crystal	space group	case	method	remark	result	observed
Sc2HfPd3Ge3	Amm2	(010) surface, 11.6 Å film	rev-vdW-DF2	-	work function Φ 3.7 eV	-
intermetallic Ca2YAg	P4mm	(110) surface plane, thickness t = 12.9 Å	DFT-HSE06	doubtful: it includes the strain energy of another functional's geometry	γ_surf 0.6 J/m2	-
intermetallic Nb3W	R-3m	(0001) surface plane, thickness t = 3.7 Å	DFT (LDA)	-	electronic density of states near the Fermi level (within about 0.2 eV) 1.151 states/eV per atom	-
ordered Sn0.2Ge0.4Si0.4	C2/m	(001) surface plane, slab thickness 11.0 Å, H-passivated	DFT-r2SCAN	-	ionization energy 4.6 eV	-
manganese nickel sulfide (MnNi2S6)	C2/m	isolated sheet, 1 ML	MS1	-	max. atomic spin moment ms 2.930 μB	-
strontium copper oxide (SrCu2O3)	Cmmm	phosphorus replacing oxygen (P_O) (6-fold site), 1 out of 18	MACE-MPA-0 (machine-learned potential)	-	energy of substitution 4.7 eV	-
Al3InBAs5	R3m	-	DFT-HSE06	doubtful: the gap is so narrow that the bands may be inverted	direction-averaged hole mass mh (harmonic mean) 0.239 m_0	-
tin platinum selenide (SnPt3Se8)	P-3m1	-	MS-PBEl	-	electronic density of states near the Fermi level (within about 0.4 eV) 0.138 states/eV per atom	-
CoRhF6	R-3	-	CHGNet 0.3.0 (machine-learned potential)	-	lowest optical phonon frequency at Γ (imaginary shown as negative) 97.68 cm^-1	-
intermetallic Mg6AuBi2	P-62m	-	SCAN+rVV10	-	electronic density of states near the Fermi level (within about 0.2 eV) 0.191 states/eV per atom	-
scandium palladium arsenide (Sc5Pd2As)	Fmmm	neutral palladium-on-scandium antisite (Pd_Sc) (11-fold site), 32-atom supercell	DFT-r2SCAN	-	average outward movement of the atoms coordinating the defect site -0.083 Å; maximum displacement of a host atom from its unrelaxed position 0.419 Å	-
MoCo2	Cmcm	(001) surface, 8.2 Å film	WC	doubtful: it includes the strain energy of another functional's geometry	γ_surf 3.1 J/m2	-
Rh2AgSn4	R-3m	(10-11) surface, 7.3 Å film	DFT-HSE06	-	work function Φ 4.3 eV	-
aluminum gallium phosphide (Al2GaP3)	C2/m	-	DFT-PBEsol	-	electronic density of states near the Fermi level (within about 0.4 eV) 0.386 states/eV per atom	-
magnesium lanthanum tin germanide (Mg2LaSnGe)	I4mm	-	MS-PBEl	doubtful: it includes the strain energy of another functional's geometry	ΔEf -0.5 eV per atom	-
scandium nitride (Sc6N5)	C2/m	-	DFT-PBEsol	-	B0 175 GPa	-
niobium palladium germanide (NbPdGe)	Pnma	-	MS1	doubtful: it includes the strain energy of another functional's geometry	ΔEf -0.6 eV per atom	-
intermetallic U2Ni3Al	P6_3/mmc	(10-10) surface plane, thickness t = 13.4 Å	DFT-PBEsol	-	work function Φ 3.4 eV	-
intermetallic Co3Cu5	R-3m	-	MACE-MPA-0 (machine-learned potential)	-	ΔEf 0.1 eV per atom	-
intermetallic TaMnCoGa	F-43m	iron replacing cobalt (Fe_Co), 1 out of 8	PET-OMat-S (machine-learned potential)	-	energy of substitution 0.1 eV	-
intermetallic HfCoAl5	P4/mmm	neutral cobalt vacancy (V_Co), 28-atom supercell	SCAN	-	electronic density of states near the Fermi level (within about 0.4 eV) 0.357 states/eV per atom	-
RhCo3Ni2	P3m1	(11-20) surface, 6.3 Å film	vdW-DF-C09	-	calculated bandgap 0.0 eV	-
RuNi5	Pmmn	(010) surface, 15.0 Å film	r2SCAN+rVV10	-	calculated bandgap 0.0 eV	-
intermetallic Sc5PdGa4	P4/mmm	(110) surface plane, thickness t = 7.0 Å	WC	-	work function Φ 3.6 eV	-
intermetallic Ta2RuAl3	P6_3/mmc	(10-10) surface plane, thickness t = 13.3 Å	r2SCAN+SOC	-	electronic density of states near the Fermi level (within about 0.2 eV) 0.587 states/eV per atom	-
Al3ZnLi2Ni3Sc3	Imm2	-	optB88-vdW	-	electronic density of states near the Fermi level (within about 0.4 eV) 0.617 states/eV per atom	-
MnLaSbO6	P312	-	SevenNet-l3i5 (machine-learned potential)	without LO-TO splitting	highest phonon wavenumber at q = 0 (without LO–TO splitting) 641 cm^-1	-
L21 GaMnCo2	-	-	DFT-r2SCAN	-	electronic density of states near the Fermi level (within about 0.4 eV) 0.710 states/eV per atom; spin polarization P close to the Fermi level 19.03 %; max. atomic spin moment ms 2.843 μB	ordered moment = 3 μB (L21, for Mn)
ordered MgSe0.75S0.25	P-43m	-	DFT-PBEsol	-	VRH shear modulus G 15.68 GPa; aggregate Young's modulus Y (VRH) 42.62 GPa; mixing energy relative to MgSe and MgS in the F-43m structure 4.973 meV per atom; νH 0.359; polycrystalline P-wave velocity 4.863 km/s; vt (polycrystal) 2.280 km/s	-
intermetallic ReNi4	I4/m	-	MACE-MPA-0 (machine-learned potential)	-	volume 12 Å3/atom	-
SnTeS4	P2/m	-	r2SCAN+D3(BJ)-ATM	-	volume 24 Å3/atom	-
gold nickel telluride (AuNi5Te8)	I-4m2	-	DFT-r2SCAN	-	cell parameter a 7.678 Å; unit-cell edge length c 10.86 Å	-